{"compound": "clean Ru(0001)", "system": "Cl atom (bonded to 3 Ru of the surface; one of 2 alike) of reacted WCl5 (split into Cl3W (on Ru) and 2 × Cl (on Ru)), coverage = 0.99/nm2", "method": "RPBE ΔSCF on r2SCAN+rVV10 geometries", "remark": "its lab check passed, but had no case like this; other products may be lower", "E_B(Cl 2p3/2) (E_F = 0, calibrated to one experimental line) [eV]": 198.86}
{"compound": "clean Si(100)-p(2×2) surface with asymmetric dimers", "system": "Cl atom (bonded to Al, and to Si of the surface) of intact adsorbed AlMe2Cl, coverage = 0.85/nm2", "method": "HSE06 ΔSCF on r2SCAN+rVV10 geometries", "remark": "its lab check passed, but had no case like this; partly dissociated, with a bond stretched by over 18%; at best metastable, as a reacted form is lower", "chlorine 2p3/2 ionisation energy referred to the adsorbate-free surface's vacuum level after calibration against a single measured line [eV]": 204.54}
{"compound": "amorphous SiO2 with 4.1 OH per nm²", "system": "Cl atom (bonded to Nb; Cl-Nb 2.33 Å; one of 4 alike) of intact adsorbed NbCl5, coverage 0.69 per nm²", "method": "PBEsol ΔSCF on r2SCAN+rVV10 geometries", "remark": "its lab check passed, but had no case like this; one small patch, and a learned potential made the glass; the surface is metastable, as it has a lower form", "chlorine 2p3/2 ionisation energy referred to the adsorbate-free surface's vacuum level after calibration against a single measured line [eV]": 204.46}
{"compound": "clean Mo(110)", "system": "Cl atom (bonded to 3 Mo of the surface) of reacted SiMe3Cl (split into C3H9Si (on Mo) and Cl (on Mo)), coverage = 0.89/nm2", "method": "RPBE ΔSCF on r2SCAN+rVV10 geometries", "remark": "its lab check passed, but had no case like this; other products may be lower", "E_B(Cl 2p3/2) (E_F = 0, calibrated to one experimental line) [eV]": 199.45}